DFT results

According to PBEsol, a (110) slab of GaAu2Mn [Fm-3m] (film thickness 8.9 Å) has a density of states within about 0.2 eV of the Fermi level of 0.474 states/eV per atom, a spin polarisation near the Fermi level of -25.52 % and a largest spin moment on one atom of 4.171 μB.

According to mBJ, cesium hexachloroplumbate(IV) [P-3] has a theoretical widest gap near the Fermi level of 4.659 eV and a theoretical gap between filled and empty levels of 2.107 eV.